DFT results

At the B2GP-PLYP-D3(BJ)//ωB97X-D3(BJ) level, the gas-phase ion-pair formation e⁻ + HfCp2Cl2 → HfCpCl2⁺ + Cp⁻ + e⁻ (remark: not checked against measurements) shows a thermochemical threshold energy at 0 K of 9.06 eV. At the PBE0-D3(BJ)//ωB97X-D3(BJ) level, the dissociative attachment of a free electron to MoBr(CO) (gas phase, products Mo(CO)⁻ and Br) (remark: not checked against measurements; a ground state's spin is unsure) shows a thermochemical threshold energy at 0 K of 3.43 eV. At the ωB97M-V//ωB97X-D3(BJ) level, the gas-phase dissociative electron attachment e⁻ + SeH(iPr) → SeH⁻ + iPr (remark: not checked against measurements) shows a thermochemical threshold energy at 0 K of 0.44 eV. According to r²SCAN-D4//ωB97X-D3(BJ), the gas-phase electron–FeI(CO)3 collision process yielding the Fe(CO)3⁺ fragment ion, a neutral I atom and 2 free electrons (remark: not checked against measurements; a ground state's spin is unsure) has a thermochemical threshold energy at 0 K of 10.28 eV. According to ωB97M-V//ωB97X-D3(BJ), the gas-phase electron–ZrFCl collision process yielding the ZrF⁺ fragment ion, a neutral Cl atom and 2 free electrons (remark: not checked against measurements) has a thermochemical threshold energy at 0 K of 11.88 eV. According to B2GP-PLYP-D3(BJ)//ωB97X-D3(BJ), the gas-phase dissociative ionization e⁻ + Ni(MeCp)H → NiH⁺ + MeCp + 2 e⁻ (remark: not checked against measurements) has a thermochemical threshold energy at 0 K of 11.21 eV. According to ωB97M-V//ωB97X-D3(BJ), the gas-phase dissociative electron attachment e⁻ + CoCl2(NCMe) → CoCl(NCMe) + Cl⁻ (NCMe: acetonitrile) (remark: not checked against measurements) has a thermochemical threshold energy at 0 K of -0.11 eV. At the B2GP-PLYP-D3(BJ)//ωB97X-D3(BJ) level, the gas-phase dissociative electron attachment e⁻ + SnF4(py) → SnF3(py) + F⁻ (py: pyridine) (remark: not checked against measurements) shows a thermochemical threshold energy at 0 K of 1.43 eV. At the r²SCAN-D4//ωB97X-D3(BJ) level, the reaction CF3CH2I(g) + e⁻ → CF3⁻(g) + CH2I⁺(g) + e⁻ (parent molecule: 1,1,1-trifluoro-2-iodoethane) (remark: not checked against measurements) shows a thermochemical threshold energy at 0 K of 10.76 eV. At the CCSD(T)//ωB97X-D3(BJ) level, the gas-phase dissociative ionization e⁻ + SbH2(NH2) → SbH2⁺ + NH2 + 2 e⁻ (remark: not checked against measurements) shows a thermochemical threshold energy at 0 K of 11.14 eV. According to ωB97M-V//ωB97X-D3(BJ), the gas-phase electron–ZrF(NH2) collision process yielding the Zr(NH2)⁺ fragment ion, a neutral F atom and 2 free electrons (remark: not checked against measurements; a ground state's spin is unsure) has a thermochemical threshold energy at 0 K of 12.65 eV. According to PBE0-D3(BJ)//ωB97X-D3(BJ), the gas-phase dissociative ionization e⁻ + SiH3CH2SiH2Me → SiH3CH2SiH2⁺ (rearranged) + CH3 + 2 e⁻ (parent molecule: 1,3-disilabutane) (remark: not checked against measurements) has a thermochemical threshold energy at 0 K of 10.29 eV. According to ωB97M-V//ωB97X-D3(BJ), the gas-phase dissociative electron attachment e⁻ + InMe(acac) → InMe⁻ + acac (acac: acetylacetonato) (remark: not checked against measurements) has a thermochemical threshold energy at 0 K of 2.27 eV. According to PBE0-D3(BJ)//ωB97X-D3(BJ), the gas-phase dissociative ionization e⁻ + GaCpCl2 → GaCpCl + Cl⁺ + 2 e⁻ (remark: not checked against measurements) has a thermochemical threshold energy at 0 K of 17.06 eV. At the PBE0-D3(BJ)//ωB97X-D3(BJ) level, electron-impact cracking of TiF(OH)2 gas to TiF(OH)⁺ + OH + 2e⁻ (remark: not checked against measurements) shows a thermochemical threshold energy at 0 K of 12.31 eV. According to PBE0-D3(BJ)//ωB97X-D3(BJ), the dissociative (e,2e) ionization of gas-phase Ni(N2) to N2⁺ and neutral Ni (remark: not checked against measurements) has a thermochemical threshold energy at 0 K of 16.03 eV. At the r²SCAN-D4//ωB97X-D3(BJ) level, the gas-phase dissociative electron attachment e⁻ + Mg(iPr)Cl → MgCl⁻ + iPr (remark: not checked against measurements) shows a thermochemical threshold energy at 0 K of 0.45 eV. According to CCSD(T)//ωB97X-D3(BJ), the gas-phase dissociative ionization e⁻ + LaCl2(SMe) → LaCl2 + SMe⁺ + 2 e⁻ (remark: not checked against measurements) has a thermochemical threshold energy at 0 K of 12.96 eV. At the ωB97M-V//ωB97X-D3(BJ) level, the gas-phase dissociative electron attachment e⁻ + MoCp2F2 → MoCpF2⁻ + Cp (remark: not checked against measurements) shows a thermochemical threshold energy at 0 K of 1.16 eV. At the r²SCAN-D4//ωB97X-D3(BJ) level, the reaction Ru(CO)3(PF3)(g) + e⁻ → Ru(CO)2(PF3)⁻(g) + CO⁺(g) + e⁻ (remark: not checked against measurements) shows a thermochemical threshold energy at 0 K of 13.58 eV. At the CCSD(T)//ωB97X-D3(BJ) level, the reaction CoH2F(g) + e⁻ → CoH2(g) + F⁻(g) (remark: not checked against measurements; some of this molecule's thresholds have a large triples correction; a ground state's spin is unsure; a species has a lower, rearranged form) shows a thermochemical threshold energy at 0 K of 0.25 eV. According to ωB97M-V//ωB97X-D3(BJ), the gas-phase DEA reaction e⁻ + FeCl → Fe + Cl⁻ (remark: not checked against measurements; a ground state's spin is unsure) has a thermochemical threshold energy at 0 K of -0.25 eV. According to B2GP-PLYP-D3(BJ)//ωB97X-D3(BJ), the gas-phase dissociative ionization e⁻ + Ga(tBu) → Ga⁺ + tBu + 2 e⁻ (remark: not checked against measurements) has a thermochemical threshold energy at 0 K of 8.15 eV. At the r²SCAN-D4//ωB97X-D3(BJ) level, the gas-phase dissociative ionization e⁻ + ZrCl3(Me-amd) → ZrCl3⁺ + Me-amd + 2 e⁻ (Me-amd: N,N'-dimethylacetamidinato) (remark: not checked against measurements) shows a thermochemical threshold energy at 0 K of 12.31 eV.